Compound & Case & Method & Remark & Result \\
\hline
clean TiN(100) & reaction aniline → NHPh* + H* (by N-H scission, with the H going to the surface's N), 1.16 nm² supercell & r2SCAN+rVV10 & - & length of the new H-N bond in the product 1.04 Å \\
amorphous WO$_{3}$ with 4.1 OH/nm² (model of the native oxide on W) & reaction O-H* + Mo(NtBu)2(NMe2)2 → O-Mo(NtBu)(NHtBu)(NMe2)2* (Mo(NtBu)2(NMe2)2 = bis(tert-butylimido)bis(dimethylamido)molybdenum), 1.46 nm² supercell & r2SCAN+rVV10 & one patch of a glass that a learned potential made & length of the new H-N bond in the product 1.02 Å; length of the new Mo-O bond in the product 2.35 Å \\